Simulation summary

ωB97M-V/SMD//B3LYP-D4 with 12 explicit outer waters and a learned potential's vibrations run on aqueous conversion of [WO(C2H2O3)(OH)2(H2O)] (octahedral, singlet, ligand bound by 1 alcohol O and 1 carboxyl O) to [WO2(C2H3O3)(OH)(H2O)] (octahedral, singlet, ligand bound by 1 alcohol OH and 1 carboxyl O, protonated at coordinated alcohol O), balanced by liquid water; ligand, in any protonation state: glycolate (remark: not checked against measurements; unsure by about 10 kJ/mol) finished: standard Gibbs energy change at 25 °C = 4.0 kJ/mol
r²SCAN ΔSCF run on amorphous indium gallium zinc oxide with an atomic ratio of In:Ga:Zn = 1:1:2, Ga atom (neighbours O at 1.82, 1.85 and 1.89 Å; H at 1.56 Å; nearest metal Ga at 2.97 Å; 1.56 Å from the defect) at interstitial H (charge -1; as H on metal; nearest metals Ga at 1.6 Å, Zn at 2.1 Å, Ga at 2.6 Å, Zn at 2.7 Å and Ga at 3.1 Å) (remark: not checked against measurements; a learned potential made the glass; usually not the lowest form at this charge; without the cell's charged background, about 0.2 eV higher per unit of positive charge) finished: core-level Ga 2p binding-energy shift (relative to its element's mean in the defect-free film) = -0.22 eV
optB88-vdW//rev-vdW-DF2 run on RuCp2 adsorbed on Al-terminated RuAl(100) (remark: the same calculation in rev-vdW-DF2 missed its lab check on binding energies) finished: harmonic free energy of adsorption at 10 Pa (200 °C) = 0.56 eV, harmonic free energy of adsorption at 10 Pa (300 °C) = 0.80 eV, harmonic free energy of adsorption at 10 Pa (400 °C) = 1.03 eV
r2SCAN run on Si-substituted InAs (F-43m, 1.56% Si occupancy on the In site, 2.8×10²⁰ cm⁻³), neutral dopants in a periodic supercell, lattice constants fixed at the undoped r2SCAN+rVV10 values, without SOC (remark: not checked against measurements; the sampled k-points may miss some valleys) finished: Fermi level above the conduction band edge (undoped host with as many electrons in jellium) = 1.201 eV
rev-vdW-DF2//r²SCAN+rVV10 run on bare TiN(100) surface, reaction Ru(EtCp)(dmpd) → Ru(EtCp)* + dmpd* (Ru(EtCp)(dmpd) = (2,4-dimethylpentadienyl)(ethylcyclopentadienyl)ruthenium) at a full inhibitor layer of bis(dimethylamino)dimethylsilane (bound by SiMe2(NMe2)2 → SiC4H12N* + C2H6N*; 1.1 per nm²), less one molecule per cell,, A = 1.78 nm² per cell (remark: not checked against measurements) finished: reaction energy (from the separated reactants to the adsorbed products) = -0.92 eV
RPBE run on interstitial C at the coincidence interface of Si-terminated NiSi2(111) with Ti-terminated TiN(111), one solute atom per 0.88 nm², matched at 7:12 surface cells, rotated by 10.9°, TiN strained by -2.8% and -2.8% (remark: not checked against measurements; an idealized interface, with no sites tried inside the TiN) finished: segregation energy from an interstitial site in bulk NiSi2 (negative if bound) (most stable site) = -2.16 eV
HISS run on amorphous indium gallium oxide (1:1 In:Ga) with one O replaced by F, Fermi level at the conduction-band minimum, relative to ½F2 and ½O2 (remark: a learned potential made the glass; not checked against measurements; some sites trap no further electrons) finished: standard deviation over sites of the formation energy (charge +1) = 0.28 eV
a collision-limit estimate on CCSD(T)//PBE0-D3(BJ) run on the gas-phase reaction Cu(nacnac)(thf) → Cu(nacnac) + THF, nacnac: N,N'-dimethyl-2,4-pentanediiminato, thf: tetrahydrofuran (remark: not checked against measurements) finished: log10 of an upper bound on the high-pressure rate constant in s⁻¹ (200 °C) = 12.5